Formula, Space group, System, Method, Remark, Result, measured
TaZr2CN2, "Imm2, no. 44", -, PBEsol, -, average DOS within approximately ±0.2 eV of the Fermi level 0.311 states/eV per atom; Hill shear modulus 174.8 GPa; Hill-averaged Young's modulus 434.9 GPa; Drude plasma energy ħω_p averaged over directions 7.094 eV; direction-averaged resistivity scaling figure of merit (ρ0λ) 8.629 10⁻¹⁶ Ω m²; isotropic Poisson ratio (VRH) 0.244, -
beta-molybdenum digermanide, -, -1.6% [001] uniaxial strain, r2SCAN, -, average DOS within approximately ±0.2 eV of the Fermi level 0.122 states/eV per atom; strain-induced change in total energy 4.285 meV atom⁻¹; uniaxial normal stress (compression negative) -6.023 GPa, -
YAu2Ga3, P6/mmm, -, r2SCAN, -, average DOS within approximately ±0.2 eV of the Fermi level 0.277 states/eV per atom; Drude plasma energy ħω_p averaged over directions 6.172 eV; in-plane Drude plasma frequency 6.111 eV; c-axis Drude plasma frequency 6.291 eV; direction-averaged resistivity scaling figure of merit (ρ0λ) 13.41 10⁻¹⁶ Ω m²; ρλ figure of merit for basal-plane transport 13.23 10⁻¹⁶ Ω m², -
Zr2V3Ir, R-3m, -, mBEEF, -, average DOS within approximately ±0.2 eV of the Fermi level 0.638 states/eV per atom, -
ScZrRuCu, "F-43m, no. 216", keeping the ScZrRuIr lattice, sX-LDA, -, average DOS within approximately ±0.2 eV of the Fermi level 0.514 states/eV per atom, -
Zr2FeGe, "P21/m, no. 11", -, r2SCAN, -, average DOS within approximately ±0.2 eV of the Fermi level 0.621 states/eV per atom, -
V4GaPb, "P4/mmm, no. 123", -, v2-sregTM, -, average DOS within approximately ±0.2 eV of the Fermi level 0.646 states/eV per atom, -
In2AgZn, "P4mm, no. 99", -, r2SCAN+SOC, -, average DOS within approximately ±0.2 eV of the Fermi level 0.354 states/eV per atom, -
ScHfN, "P-6m2, no. 187", -, HSE06, -, average DOS within approximately ±0.2 eV of the Fermi level 0.232 states/eV per atom; Hill shear modulus 89.39 GPa; Hill-averaged Young's modulus 220.5 GPa; c11 327.0 GPa; c12 84.10 GPa; c13 46.59 GPa, -
TaNbN, "P-3m1, no. 164", -, LAK, -, average DOS within approximately ±0.2 eV of the Fermi level 0.478 states/eV per atom, -
ScInZr2C4, "Cmmm, no. 65", -, HISS, -, average DOS within approximately ±0.2 eV of the Fermi level 0.421 states/eV per atom, -
V2TiSiC4, "P3m1, no. 156", +2.25% [0001] uniaxial strain, LDA, -, average DOS within approximately ±0.2 eV of the Fermi level 0.564 states/eV per atom; strain-induced change in total energy 4.387 meV atom⁻¹; uniaxial normal stress (compression negative) 5.708 GPa, -
L10 MnRh, P4/mmm, -, HSE12, -, average DOS within approximately ±0.2 eV of the Fermi level 0.293 states/eV per atom; spin polarization near the Fermi level -27.69 %; highest spin magnetic moment among all atomic sites 4.361 Bohr magnetons, "ordered moment 2.3 μB (tetragonal CuAu (L1_0) type, for Mn, 77 K, neutron diffraction)"
Y2Si, "I4/mcm, no. 140", -, HSE06, -, average DOS within approximately ±0.2 eV of the Fermi level 1.059 states/eV per atom, -
Mo2IrNi, "Pmmm, no. 47", -, TM, -, average DOS within approximately ±0.2 eV of the Fermi level 0.738 states/eV per atom; average vF 3.771 10⁵ m/s, -
VCoGe, "P63/mmc, no. 194", -, AM05, "doubtful: the average over energy may be far from the value at the Fermi level itself, and can even change the other way", average DOS within approximately ±0.2 eV of the Fermi level 1.044 states/eV per atom, -